Relaxed structures from a DFT study of interstitial O near the interface of SiO2 on 4H-SiC(1-100)

They can include metastable forms and reference structures, such as a clean host or a free molecule. Learned potentials proposed many of the starting structures, and made any amorphous part.

A periodic cell (C80H4O70Si112, charge -2), relaxed in HSE06:
266
Lattice="12.3112 0 0 0 10.0772 0 -0.1149 0.7693 25.09" pbc="T T T"
C 7.796 7.093 0.211
C 4.591 7.266 0.164
H 3.031 10.045 0.212
Si 1.481 5.276 0.345
C 1.493 7.182 0.252
Si 10.708 5.138 0.396
C 10.755 7.037 0.381
Si 6.176 7.778 1.042
Si 3.029 2.83 1.132
C 6.088 4.544 1.139
Si 3.067 7.763 1.135
Si 6.104 2.719 1.191
Si 12.29 2.667 1.194
C 12.284 4.547 1.214
C 9.138 4.563 1.178
C 3.043 4.688 1.158
Si 9.225 7.752 1.205
Si 12.286 7.754 1.194
C 3.034 9.637 1.231
C 12.237 9.638 1.229
C 6.173 9.671 1.197
C 9.201 9.652 1.222
Si 9.18 2.746 1.255
Si 4.59 0.212 2.036
C 4.543 2.101 2.025
Si 1.5 0.209 2.06
Si 7.672 0.199 2.114
Si 10.725 0.197 2.119
C 1.528 2.095 2.055
C 7.644 2.083 2.105
C 10.744 2.084 2.105
Si 3.059 5.246 2.9
Si 6.121 5.208 2.867
Si 9.177 5.206 2.91
C 3.058 7.141 2.931
C 6.155 7.12 2.864
Si 12.281 5.2 2.965
C 9.215 7.112 2.969
C 12.29 7.104 2.963
Si 1.516 2.719 3.82
Si 4.571 2.721 3.796
Si 7.657 2.718 3.84
Si 10.745 2.715 3.847
C 4.585 4.608 3.818
C 7.65 4.602 3.837
Si 1.522 7.747 3.824
Si 4.612 7.749 3.776
Si 7.667 7.734 3.808
Si 10.749 7.733 3.841
C 1.503 9.637 3.843
C 4.597 9.641 3.824
C 1.521 4.605 3.856
C 10.73 4.599 3.851
C 7.673 9.624 3.872
C 10.741 9.623 3.879
Si 3.052 0.189 4.7
Si 6.126 0.192 4.709
Si 9.206 0.187 4.74
Si 12.285 0.191 4.728
C 3.046 2.084 4.713
C 6.112 2.084 4.704
C 9.205 2.083 4.739
C 12.286 2.086 4.729
Si 1.512 5.229 5.612
Si 4.588 5.23 5.574
Si 7.663 5.229 5.589
Si 10.74 5.228 5.603
C 1.515 7.124 5.621
C 4.601 7.127 5.582
C 7.672 7.122 5.603
C 10.75 7.119 5.626
Si 3.045 2.71 6.468
Si 6.124 2.709 6.455
Si 9.212 2.711 6.494
Si 12.28 2.712 6.484
C 3.055 4.6 6.506
C 6.12 4.596 6.475
C 9.208 4.599 6.501
C 12.274 4.601 6.513
Si -0.027 7.745 6.501
Si 3.064 7.744 6.477
Si 6.136 7.747 6.468
Si 9.21 7.746 6.489
C -0.027 9.633 6.511
C 3.049 9.634 6.489
C 6.133 9.635 6.491
C 9.216 9.635 6.518
C 4.589 2.08 7.333
C 1.499 2.082 7.365
C 7.664 2.083 7.36
C 10.754 2.092 7.406
Si 1.51 10.266 7.372
Si 4.591 10.263 7.35
Si 7.673 10.267 7.367
Si 10.754 10.27 7.394
Si 6.123 5.227 8.228
C 6.147 7.119 8.249
Si 3.057 5.225 8.276
Si 9.211 5.231 8.262
Si 12.265 5.228 8.28
C -0.034 7.121 8.296
C 3.065 7.12 8.276
C 9.214 7.124 8.275
Si 1.49 2.7 9.121
Si 4.595 2.707 9.073
Si 7.665 2.711 9.114
C 7.657 4.598 9.1
Si 1.518 7.745 9.148
Si 4.625 7.734 9.137
Si 7.678 7.751 9.145
C 4.599 9.618 9.125
C 7.683 9.636 9.146
Si 10.755 2.716 9.181
C 1.493 4.59 9.153
C 4.611 4.596 9.171
C 10.73 4.608 9.218
Si 10.734 7.751 9.179
C 1.505 9.632 9.159
C 10.761 9.641 9.181
C 3.055 2.048 9.911
C 6.111 2.071 9.956
C 9.198 2.083 10.02
Si 3.063 10.229 10.003
Si 6.132 10.266 9.984
Si 9.219 10.277 10.037
C -0.011 2.1 10.109
Si -0.018 10.273 10.079
Si 7.652 5.236 10.837
Si 1.486 5.237 10.908
C 1.523 7.127 10.931
C 4.67 7.115 10.929
C 7.684 7.136 10.934
Si 4.652 5.221 10.97
Si 10.719 5.259 11.013
C 10.715 7.153 10.992
Si 3.038 2.701 11.6
Si 6.072 2.677 11.699
C 3.037 4.588 11.737
Si 9.212 2.688 11.784
C 6.21 4.549 11.849
C 9.122 4.567 11.783
Si 3.115 7.697 11.766
Si -0.025 7.764 11.8
Si 6.18 7.807 11.822
C 3.079 9.569 11.792
C 6.142 9.681 11.755
C 9.225 9.699 11.83
Si -0.01 2.753 11.915
C -0.041 4.65 11.919
Si 9.178 7.822 11.862
C -0.012 9.628 11.882
C 1.618 2.054 12.647
C 4.518 2.095 12.582
C 7.606 2.123 12.627
Si 4.597 10.282 12.639
C 10.739 2.088 12.708
Si 1.576 10.225 12.685
Si 7.653 10.334 12.658
Si 10.766 10.292 12.778
O 8.695 4.94 13.138
O 3.286 6.924 13.221
O 12.245 7.104 13.302
Si 2.99 5.335 13.434
Si 7.153 4.442 13.503
O 6.391 7.509 13.453
O 8.977 7.569 13.494
Si 0.089 5.509 13.595
H 10.672 2.474 13.733
O 2.124 2.529 13.929
O 7.317 2.833 13.866
H 4.639 9.836 14.047
Si 3.763 2.781 14.11
O 1.567 5.251 14.179
O 1.741 9.736 14.225
O 7.616 9.729 14.174
O 3.997 4.404 14.314
Si 7.665 8.102 14.32
O 10.825 9.821 14.349
O 6.621 5.11 14.836
O 11.394 5.091 14.781
O 4.196 2.086 15.476
O 2.805 7.749 15.733
Si 1.776 9.008 15.664
O 7.672 7.82 15.91
O 0.252 8.524 15.944
Si 11.198 9.406 15.873
Si 11.347 4.675 16.341
O 11.04 3.089 16.401
Si 6.104 5.161 16.361
O 5.079 6.414 16.439
O 9.976 8.665 16.59
O 11.534 0.619 16.759
Si 3.998 7.533 16.825
O 2.298 10.086 16.768
Si 4.196 2.835 16.911
O 5.476 3.792 16.948
O 2.944 3.836 17.094
O 0.453 4.92 17.117
O 10.131 5.44 17.05
O 4.645 9.029 17.064
O 7.43 5.266 17.22
Si 8.525 8.338 17.229
Si 11.687 2.034 17.443
O 0.917 2.427 17.725
Si 3.618 10.137 17.725
Si 1.526 3.924 17.845
O 4.196 1.565 17.916
O 7.801 9.62 17.944
Si 8.806 5.507 17.979
O 3.269 7.118 18.207
O 8.692 7.115 18.309
O 10.973 2.135 18.87
O 8.9 4.304 19.066
O 3.26 9.584 19.198
O 1.808 4.352 19.366
Si 8.018 10.175 19.498
Si 3.378 7.999 19.573
O 9.592 9.774 19.625
O 7.861 1.763 19.741
O 4.853 7.704 20.133
Si 8.528 3.235 20.272
O 2.096 7.628 20.447
O 11.714 8.194 20.351
O 7.027 9.266 20.435
Si 11.238 2.168 20.473
Si 10.688 9.401 20.757
O 0.114 3.141 20.91
Si 1.159 4.362 20.858
O 11.57 0.672 20.974
O 0.384 5.779 21.017
O 9.858 2.752 21.055
Si 0.628 7.378 21.075
Si 6.112 8.046 21.11
O 7.788 4.228 21.325
O 6.914 6.667 21.357
O 2.3 4.082 21.97
O 9.741 9.096 22.005
O 9.3 6.584 22.128
Si 7.924 5.649 22.178
O 5.426 8.547 22.452
O 0.659 7.919 22.573
Si 9.409 7.929 23.056
O 2.922 9.048 23.146
Si 2.588 4.48 23.525
Si 4.466 9.012 23.645
O 8.045 5.212 23.734
O 3.852 5.449 23.658
Si 1.408 8.812 23.68
O 0.734 10.309 23.709
O 4.947 10.582 23.788
O 7.644 0.915 23.911
O 10.485 0.872 23.937
O 8.041 8.248 23.904
O 1.28 5.35 23.951
O 6.031 6.328 24.027
H 10.679 5.514 24.07
O 10.674 8.101 24.062
Si 11.969 1.044 24.61
Si 6.172 1.157 24.606
O 2.797 3.238 24.588
Si 9.067 1.214 24.657
O -0.107 2.657 24.809
O 5.977 2.761 24.796
O 9.1 2.82 24.872
Si 4.677 6.115 24.968
Si 7.339 5.966 25.062

A periodic cell (C80H4O70Si112, charge +1, net moment 1 μB), relaxed in HSE06:
266
Lattice="12.3112 0 0 0 10.0772 0 -0.1149 0.7693 25.09" pbc="T T T"
O 8.646 4.556 0.017
C 7.733 7.098 0.124
C 4.629 7.192 0.148
Si 4.457 5.273 0.18
C 1.504 7.162 0.243
H 3.049 10.025 0.186
Si 1.512 5.272 0.346
C 10.722 6.956 0.332
Si 10.914 5.066 0.371
C 6.016 4.588 1.018
Si 6.129 2.696 1.126
Si 3.051 2.771 1.13
Si 3.066 7.763 1.147
Si 6.129 7.817 1.112
Si 0.036 2.61 1.197
C 9.417 4.416 1.219
C 0.091 4.504 1.239
C 3.038 4.665 1.212
Si 9.214 7.744 1.241
Si 12.3 7.741 1.198
C 3.067 9.624 1.208
C 9.214 9.616 1.202
C 12.26 9.601 1.208
C 6.186 9.673 1.169
Si 9.299 2.586 1.296
Si 4.606 0.212 2.039
C 4.586 2.105 2.003
Si 10.766 0.134 2.132
Si 1.526 0.173 2.066
Si 7.684 0.188 2.108
C 10.826 2.003 2.133
C 1.574 2.06 2.055
C 7.671 2.086 2.065
Si 6.121 5.221 2.856
Si 9.208 5.196 2.938
C 3.068 7.131 2.924
C 6.162 7.121 2.859
C 12.291 7.079 2.945
Si 0.004 5.179 2.985
Si 3.059 5.241 2.97
C 9.211 7.089 2.958
Si 1.54 2.693 3.838
Si 4.595 2.708 3.803
Si 7.673 2.701 3.833
C 4.609 4.6 3.802
C 7.652 4.591 3.785
C 10.751 4.569 3.829
Si 1.526 7.736 3.837
Si 7.674 7.737 3.834
Si 4.608 7.753 3.801
C 1.518 9.62 3.834
C 4.612 9.639 3.809
Si 10.775 2.678 3.868
C 1.538 4.584 3.87
Si 10.764 7.712 3.861
C 7.684 9.62 3.854
C 10.754 9.59 3.878
Si -0.011 0.17 4.743
Si 3.066 0.179 4.712
Si 6.139 0.186 4.719
Si 9.22 0.172 4.748
C 0 2.066 4.732
C 3.072 2.074 4.706
C 6.134 2.077 4.689
C 9.218 2.069 4.722
Si 1.522 5.216 5.638
Si 4.604 5.222 5.588
Si 7.667 5.22 5.586
Si 10.751 5.208 5.613
C 1.521 7.111 5.611
C 4.609 7.119 5.574
C 7.677 7.112 5.593
C 10.756 7.097 5.618
Si -0.017 2.698 6.501
Si 3.06 2.7 6.48
Si 6.139 2.7 6.463
Si 9.22 2.698 6.5
C -0.03 4.587 6.507
C 3.071 4.591 6.5
C 6.133 4.588 6.462
C 9.211 4.587 6.479
Si -0.02 7.733 6.513
Si 3.068 7.738 6.49
Si 6.142 7.743 6.481
Si 9.217 7.736 6.5
C -0.018 9.62 6.506
C 3.06 9.625 6.481
C 6.143 9.629 6.48
C 9.224 9.624 6.507
C 4.604 2.074 7.326
C 1.515 2.074 7.361
C 7.675 2.075 7.352
C 10.761 2.083 7.397
Si 1.52 10.258 7.382
Si 4.601 10.257 7.359
Si 7.682 10.26 7.376
Si 10.761 10.261 7.402
Si 6.131 5.223 8.236
C 6.152 7.114 8.241
Si 3.065 5.22 8.288
Si 9.214 5.225 8.265
Si 12.269 5.222 8.291
C -0.031 7.114 8.29
C 3.069 7.114 8.268
C 9.217 7.117 8.267
Si 1.499 2.696 9.13
Si 4.604 2.704 9.081
Si 7.672 2.707 9.123
C 1.499 4.586 9.147
C 7.663 4.594 9.093
Si 4.629 7.731 9.143
C 4.605 9.614 9.117
C 7.688 9.633 9.141
Si 10.76 2.712 9.188
C 4.618 4.593 9.165
C 10.732 4.603 9.209
Si 1.521 7.742 9.155
Si 7.682 7.748 9.151
Si 10.736 7.747 9.186
C 1.51 9.628 9.153
C 10.763 9.636 9.172
C 3.064 2.046 9.906
C 6.118 2.071 9.954
C 9.203 2.081 10.016
Si 3.07 10.227 10.005
Si 6.136 10.266 9.99
Si 9.223 10.276 10.043
C -0.006 2.097 10.1
Si -0.017 10.27 10.079
Si 7.651 5.237 10.842
Si 1.487 5.237 10.915
C 1.523 7.127 10.927
C 4.67 7.115 10.922
C 7.685 7.136 10.929
Si 4.654 5.222 10.978
Si 10.718 5.259 11.019
C 10.713 7.152 10.988
Si 3.044 2.703 11.604
Si 6.073 2.68 11.708
C 3.039 4.591 11.733
Si 9.213 2.692 11.789
C 6.21 4.553 11.848
C 9.12 4.57 11.781
Si 3.115 7.699 11.768
Si -0.027 7.765 11.803
Si 6.179 7.81 11.821
C 3.081 9.571 11.781
C 6.143 9.683 11.751
C 9.225 9.701 11.827
Si -0.007 2.757 11.916
C -0.042 4.652 11.916
Si 9.177 7.825 11.867
C -0.017 9.629 11.868
C 1.62 2.057 12.638
C 4.52 2.096 12.584
C 7.608 2.129 12.629
Si 4.596 10.284 12.642
C 10.742 2.094 12.7
Si 1.571 10.229 12.664
Si 7.653 10.341 12.659
Si 10.766 10.302 12.777
O 8.692 4.949 13.132
O 3.285 6.928 13.218
O 12.236 7.104 13.3
Si 2.987 5.34 13.438
O 6.385 7.508 13.445
Si 7.151 4.453 13.516
O 8.969 7.574 13.494
Si 0.081 5.509 13.604
H 10.676 2.48 13.726
O 2.124 2.525 13.921
O 7.315 2.841 13.866
H 4.632 9.83 14.046
Si 3.762 2.785 14.116
O 1.562 5.252 14.177
O 1.715 9.715 14.186
O 7.61 9.734 14.17
O 3.997 4.41 14.311
Si 7.653 8.109 14.315
O 10.824 9.854 14.349
O 6.62 5.126 14.85
O 11.383 5.085 14.786
O 4.186 2.111 15.493
Si 1.748 9.034 15.641
O 2.778 7.779 15.737
O 7.641 7.842 15.908
Si 11.177 9.452 15.881
O 0.227 8.569 15.959
Si 11.311 4.713 16.356
Si 6.081 5.197 16.369
O 10.972 3.135 16.474
O 5.052 6.45 16.453
O 9.942 8.715 16.579
O 2.275 10.166 16.683
O 11.481 0.658 16.793
Si 3.961 7.561 16.833
Si 4.173 2.875 16.921
O 5.452 3.832 16.965
O 10.101 5.509 17.049
O 2.918 3.875 17.112
O 0.42 4.957 17.132
O 4.589 9.059 17.119
O 7.395 5.316 17.25
Si 8.492 8.399 17.204
Si 11.65 2.068 17.479
O 0.884 2.457 17.736
Si 3.545 10.2 17.692
Si 1.492 3.953 17.842
O 4.158 1.605 17.932
O 7.765 9.696 17.909
Si 8.779 5.596 17.973
O 3.209 7.138 18.212
O 8.661 7.199 18.312
O 10.973 2.157 18.938
O 8.882 4.444 19.127
O 3.049 9.657 19.138
O 1.745 4.365 19.384
Si 7.958 10.295 19.431
Si 3.227 8.092 19.52
O 9.508 9.847 19.649
O 7.833 1.874 19.689
O 4.693 7.921 20.155
Si 8.485 3.322 20.25
O 1.997 7.668 20.445
O 11.63 8.214 20.379
O 6.907 9.467 20.4
Si 11.184 2.215 20.539
Si 10.599 9.425 20.751
Si 1.132 4.37 20.873
O 0.101 3.136 21.026
O 6.91 6.82 20.959
Si 6.041 8.196 20.967
O 11.426 0.702 21.089
O 9.8 2.858 21.082
O 0.336 5.779 21.073
Si 0.549 7.385 21.073
O 7.626 4.25 21.325
O 9.623 8.949 21.95
O 2.357 4.149 21.952
Si 7.569 5.742 21.971
O 9.029 6.398 22.39
O 5.537 8.376 22.5
O 0.594 7.915 22.594
Si 9.307 7.852 23.035
O 2.958 8.942 23.118
O 6.743 5.756 23.386
Si 2.68 4.497 23.493
Si 1.429 8.782 23.645
Si 4.503 8.931 23.591
O 0.808 10.297 23.715
O 3.995 5.45 23.763
O 4.989 10.493 23.752
O 10.527 0.798 23.919
O 7.675 0.91 23.884
O 1.4 5.393 23.944
O 8.014 8.352 23.961
H 10.826 5.405 24.056
O 10.56 8.029 24.061
Si 12.01 1.015 24.586
Si 6.194 1.127 24.556
Si 9.109 1.165 24.621
O 2.853 3.26 24.575
O 5.988 2.735 24.739
O -0.074 2.627 24.803
O 9.181 2.766 24.872
Si 7.118 6.046 24.933

A periodic cell (C80H4O70Si112, charge +2), relaxed in HSE06:
266
Lattice="12.3112 0 0 0 10.0772 0 -0.1149 0.7693 25.09" pbc="T T T"
O 8.645 4.551 0.021
C 7.742 7.101 0.119
C 4.63 7.193 0.144
Si 4.458 5.274 0.173
C 1.503 7.16 0.239
H 3.052 10.025 0.18
Si 1.514 5.271 0.338
C 10.721 6.944 0.319
Si 10.92 5.057 0.355
C 6.017 4.593 1.017
Si 6.131 2.7 1.12
Si 3.053 2.772 1.123
Si 3.069 7.766 1.144
Si 6.131 7.821 1.106
Si 0.039 2.608 1.193
C 9.417 4.42 1.215
C 0.094 4.502 1.237
C 3.04 4.665 1.21
Si -0.002 7.747 1.2
Si 9.21 7.749 1.241
C 3.069 9.626 1.204
C 9.217 9.619 1.197
C 12.26 9.602 1.205
C 6.189 9.677 1.164
Si 9.303 2.584 1.29
Si 4.608 0.216 2.035
C 4.589 2.108 2
Si 10.767 0.137 2.129
Si 1.528 0.176 2.062
Si 7.685 0.192 2.103
C 10.828 2.005 2.132
C 1.577 2.062 2.053
C 7.675 2.091 2.061
Si 6.121 5.225 2.849
Si 9.21 5.199 2.934
C 3.069 7.133 2.921
C 6.163 7.125 2.856
C 12.29 7.079 2.943
Si 0.003 5.179 2.98
Si 3.06 5.243 2.965
C 9.212 7.091 2.955
Si 1.541 2.695 3.834
Si 4.596 2.711 3.798
Si 7.675 2.705 3.829
C 4.612 4.603 3.801
C 7.654 4.595 3.783
C 10.753 4.572 3.828
Si 1.529 7.74 3.837
Si 7.672 7.744 3.834
Si 4.609 7.758 3.8
C 1.519 9.623 3.832
C 4.614 9.643 3.806
Si 10.776 2.681 3.865
C 1.539 4.586 3.868
Si 10.766 7.717 3.864
C 7.686 9.625 3.851
C 10.755 9.593 3.876
Si -0.011 0.174 4.742
Si 3.067 0.184 4.71
Si 6.14 0.192 4.717
Si 9.221 0.177 4.747
C 0.002 2.069 4.731
C 3.074 2.077 4.704
C 6.135 2.082 4.688
C 9.22 2.073 4.721
Si 1.521 5.219 5.634
Si 4.604 5.226 5.584
Si 7.668 5.224 5.581
Si 10.751 5.212 5.61
C 1.521 7.113 5.61
C 4.61 7.123 5.573
C 7.678 7.116 5.592
C 10.756 7.1 5.619
Si -0.017 2.702 6.498
Si 3.06 2.704 6.477
Si 6.14 2.705 6.46
Si 9.22 2.702 6.497
C -0.029 4.59 6.507
C 3.072 4.595 6.498
C 6.135 4.592 6.462
C 9.211 4.591 6.479
Si -0.02 7.737 6.515
Si 3.069 7.742 6.49
Si 6.142 7.748 6.481
Si 9.217 7.741 6.501
C -0.017 9.623 6.505
C 3.06 9.629 6.479
C 6.144 9.633 6.479
C 9.225 9.628 6.507
C 4.606 2.078 7.327
C 1.516 2.077 7.361
C 7.676 2.08 7.352
C 10.762 2.086 7.396
Si 1.52 10.261 7.383
Si 4.601 10.262 7.359
Si 7.682 10.265 7.376
Si 10.761 10.265 7.403
Si 6.131 5.228 8.233
C 6.152 7.119 8.241
Si 3.064 5.224 8.285
Si 9.214 5.23 8.262
Si 12.269 5.226 8.288
C -0.031 7.117 8.29
C 3.069 7.118 8.268
C 9.217 7.121 8.268
Si 1.498 2.7 9.127
Si 4.603 2.709 9.079
Si 7.672 2.712 9.121
C 1.5 4.589 9.148
C 7.665 4.598 9.097
Si 4.628 7.736 9.145
C 4.606 9.618 9.117
C 7.689 9.637 9.141
Si 10.76 2.716 9.184
C 4.62 4.597 9.165
C 10.732 4.606 9.21
Si 1.52 7.745 9.158
Si 10.736 7.75 9.189
Si 7.681 7.752 9.153
C 1.511 9.631 9.153
C 10.764 9.638 9.173
C 3.064 2.049 9.909
C 6.12 2.074 9.957
C 9.204 2.083 10.016
Si 3.069 10.231 10.008
Si 6.135 10.268 9.993
Si 9.223 10.278 10.047
C -0.005 2.099 10.101
Si -0.017 10.272 10.084
Si 7.651 5.245 10.843
Si 1.486 5.241 10.915
C 1.521 7.13 10.928
C 4.67 7.12 10.924
C 7.684 7.14 10.93
Si 4.652 5.227 10.978
Si 10.718 5.263 11.016
C 10.711 7.154 10.989
Si 3.044 2.711 11.605
Si 6.067 2.686 11.706
C 3.039 4.595 11.735
Si 9.216 2.695 11.783
C 9.119 4.57 11.789
Si 3.111 7.702 11.773
Si -0.03 7.764 11.809
Si 6.178 7.812 11.828
C 3.082 9.576 11.781
C 6.142 9.686 11.754
C 9.226 9.703 11.83
Si -0.01 2.76 11.911
C 6.214 4.554 11.85
C -0.042 4.652 11.918
Si 9.174 7.826 11.874
C -0.018 9.629 11.87
C 1.626 2.055 12.649
C 4.52 2.1 12.587
C 7.61 2.129 12.642
Si 4.594 10.287 12.649
C 10.742 2.092 12.705
Si 1.567 10.224 12.676
Si 7.652 10.337 12.67
Si 10.765 10.298 12.789
O 8.695 4.95 13.135
O 3.284 6.931 13.22
O 12.233 7.102 13.302
Si 2.986 5.345 13.445
O 6.383 7.505 13.447
Si 7.153 4.461 13.524
O 8.966 7.573 13.496
Si 0.076 5.509 13.613
H 10.678 2.482 13.729
O 2.123 2.519 13.924
O 7.325 2.841 13.862
Si 3.762 2.789 14.127
H 4.63 9.834 14.053
O 1.559 5.248 14.176
O 1.718 9.702 14.189
O 7.606 9.73 14.176
O 3.996 4.412 14.311
Si 7.65 8.104 14.326
O 10.825 9.851 14.355
O 11.376 5.079 14.786
O 6.612 5.121 14.853
O 4.192 2.11 15.495
O 2.777 7.767 15.742
Si 1.748 9.023 15.651
O 7.635 7.833 15.912
Si 11.175 9.444 15.891
O 0.225 8.561 15.959
Si 11.311 4.704 16.361
Si 6.081 5.191 16.382
O 10.975 3.125 16.469
O 5.051 6.441 16.461
O 9.936 8.703 16.573
O 2.275 10.16 16.683
O 11.477 0.648 16.803
Si 3.957 7.551 16.844
Si 4.176 2.866 16.931
O 5.456 3.823 16.97
O 2.92 3.865 17.113
O 0.425 4.948 17.124
O 10.106 5.502 17.057
O 4.585 9.048 17.126
O 7.405 5.306 17.244
Si 8.489 8.391 17.211
Si 11.649 2.062 17.483
O 0.883 2.449 17.736
Si 3.542 10.191 17.699
Si 1.492 3.945 17.842
O 4.16 1.594 17.935
O 7.762 9.69 17.907
Si 8.783 5.589 17.98
O 3.202 7.128 18.22
O 8.659 7.192 18.316
O 10.97 2.16 18.94
O 8.88 4.44 19.135
O 3.04 9.648 19.142
O 1.74 4.362 19.383
Si 7.957 10.291 19.429
Si 3.222 8.085 19.526
O 9.508 9.841 19.643
O 7.832 1.867 19.689
O 4.689 7.918 20.158
Si 8.483 3.313 20.254
O 11.628 8.207 20.377
O 6.909 9.46 20.4
Si 11.183 2.212 20.54
O 1.996 7.662 20.46
Si 10.601 9.422 20.742
Si 1.128 4.364 20.871
O 0.099 3.131 21.031
O 6.907 6.813 20.958
Si 6.041 8.191 20.962
O 11.428 0.697 21.085
O 9.797 2.848 21.088
O 0.332 5.773 21.08
Si 0.544 7.378 21.074
O 7.623 4.24 21.331
O 2.357 4.143 21.948
O 9.626 8.951 21.947
Si 7.563 5.734 21.967
O 9.023 6.394 22.392
O 5.543 8.374 22.5
O 0.58 7.912 22.599
Si 9.294 7.853 23.021
O 2.959 8.937 23.114
O 6.741 5.754 23.388
Si 2.681 4.493 23.484
Si 1.429 8.781 23.635
Si 4.504 8.933 23.581
O 0.813 10.297 23.715
O 4.987 10.495 23.75
O 3.994 5.449 23.76
O 10.529 0.795 23.916
O 7.676 0.913 23.879
O 1.401 5.39 23.941
H 10.83 5.394 24.042
O 8.009 8.359 23.955
O 10.539 8.03 24.066
Si 6.194 1.131 24.546
Si 12.012 1.016 24.578
Si 9.11 1.167 24.611
O 2.854 3.26 24.573
O 5.989 2.738 24.735
O -0.072 2.627 24.801
O 9.186 2.768 24.867
Si 7.12 6.052 24.929
